DFT results

- LiNbO3-type lithium tantalate: r²SCAN rms vibrational amplitude of lithium along a single axis at T = 298 K 0.120 Å, rms vibrational amplitude of tantalum along a single axis at T = 298 K 0.057 Å, rms vibrational amplitude of oxygen along a single axis at T = 298 K 0.076 Å
- Sr2P7Br (space group P213): r²SCAN rms vibrational amplitude of strontium along a single axis at T = 298 K 0.184 Å, rms vibrational amplitude of phosphorus along a single axis at T = 298 K 0.129 Å, rms vibrational amplitude of bromine along a single axis at T = 298 K 0.214 Å
- Ge(BF4)2 (space group C2): r²SCAN+rVV10 rms vibrational amplitude of germanium along a single axis at T = 298 K 0.134 Å, rms vibrational amplitude of boron along a single axis at T = 298 K 0.118 Å, rms vibrational amplitude of fluorine along a single axis at T = 298 K 0.145 Å
- LiSr3Be3(BO3)3F4 (space group R3m): r²SCAN rms vibrational amplitude of lithium along a single axis at T = 298 K 0.129 Å, rms vibrational amplitude of strontium along a single axis at T = 298 K 0.092 Å, rms vibrational amplitude of beryllium along a single axis at T = 298 K 0.085 Å, rms vibrational amplitude of boron along a single axis at T = 298 K 0.083 Å, rms vibrational amplitude of oxygen along a single axis at T = 298 K 0.098 Å, rms vibrational amplitude of fluorine along a single axis at T = 298 K 0.104 Å